r2SCAN+U gives AgFe(SeO₄)₂ [C2/m] a root-mean-square displacement of iron atoms along a at 298 K of 0.088 Å. r2SCAN+rVV10 gives Sn₄S₅ [I4/m] a 298 K rms displacement ⟨u_c²⟩^(1/2) of tin atoms of 0.109 Å, a r.m.s. amplitude of thermal vibration of Sn transverse to the c-axis at T = 298 K of 0.114 Å, a 298 K rms displacement ⟨u_c²⟩^(1/2) of sulfur atoms of 0.124 Å and a r.m.s. amplitude of thermal vibration of S transverse to the c-axis at T = 298 K of 0.126 Å. r2SCAN gives CsSi(P₂O₇)F [P2₁] a root-mean-square displacement of phosphorus atoms along a at 298 K of 0.069 Å, an rms displacement of P along the b axis at 298 K of 0.082 Å, a 298 K rms displacement ⟨u_c²⟩^(1/2) of phosphorus atoms of 0.087 Å, a root-mean-square displacement of oxygen atoms along a at 298 K of 0.097 Å, an rms displacement of O along the b axis at 298 K of 0.101 Å and a 298 K rms displacement ⟨u_c²⟩^(1/2) of oxygen atoms of 0.109 Å. r2SCAN+rVV10 predicts that SnGe₂Se₃ [P3m1] has a 298 K rms displacement ⟨u_c²⟩^(1/2) of tin atoms of 0.117 Å, a r.m.s. amplitude of thermal vibration of Sn transverse to the c-axis at T = 298 K of 0.106 Å, a 298 K rms displacement ⟨u_c²⟩^(1/2) of germanium atoms of 0.109 Å, a r.m.s. amplitude of thermal vibration of Ge transverse to the c-axis at T = 298 K of 0.119 Å, a 298 K rms displacement ⟨u_c²⟩^(1/2) of selenium atoms of 0.111 Å and a r.m.s. amplitude of thermal vibration of Se transverse to the c-axis at T = 298 K of 0.097 Å. r2SCAN+U predicts that manganese(IV) carbonate (Mn(CO₃)₂) [P2₁/c] has a root-mean-square displacement of manganese atoms along a at 298 K of 0.057 Å, an rms displacement of Mn along the b axis at 298 K of 0.085 Å, a 298 K rms displacement ⟨u_c²⟩^(1/2) of manganese atoms of 0.060 Å, a root-mean-square displacement of carbon atoms along a at 298 K of 0.067 Å, an rms displacement of C along the b axis at 298 K of 0.087 Å and a 298 K rms displacement ⟨u_c²⟩^(1/2) of carbon atoms of 0.072 Å. r2SCAN+rVV10 gives MgMn₃Te₄ [P4̄m2] a 298 K rms displacement ⟨u_c²⟩^(1/2) of magnesium atoms of 0.159 Å, a r.m.s. amplitude of thermal vibration of Mg transverse to the c-axis at T = 298 K of 0.149 Å, a 298 K rms displacement ⟨u_c²⟩^(1/2) of manganese atoms of 0.154 Å, a r.m.s. amplitude of thermal vibration of Mn transverse to the c-axis at T = 298 K of 0.149 Å, a 298 K rms displacement ⟨u_c²⟩^(1/2) of tellurium atoms of 0.148 Å and a r.m.s. amplitude of thermal vibration of Te transverse to the c-axis at T = 298 K of 0.138 Å. r2SCAN+rVV10 gives Mg₃In₂S₆ [R3] a 298 K rms displacement ⟨u_c²⟩^(1/2) of magnesium atoms of 0.130 Å, a r.m.s. amplitude of thermal vibration of Mg transverse to the c-axis at T = 298 K of 0.118 Å, a 298 K rms displacement ⟨u_c²⟩^(1/2) of indium atoms of 0.117 Å, a r.m.s. amplitude of thermal vibration of In transverse to the c-axis at T = 298 K of 0.118 Å, a 298 K rms displacement ⟨u_c²⟩^(1/2) of sulfur atoms of 0.123 Å and a r.m.s. amplitude of thermal vibration of S transverse to the c-axis at T = 298 K of 0.116 Å. r2SCAN gives RbPt(SO₄)₂ [P1̄] a root-mean-square displacement of rubidium atoms along a at 298 K of 0.146 Å, an rms displacement of Rb along the b axis at 298 K of 0.153 Å, a 298 K rms displacement ⟨u_c²⟩^(1/2) of rubidium atoms of 0.152 Å, a root-mean-square displacement of platinum atoms along a at 298 K of 0.092 Å, an rms displacement of Pt along the b axis at 298 K of 0.112 Å and a 298 K rms displacement ⟨u_c²⟩^(1/2) of platinum atoms of 0.107 Å.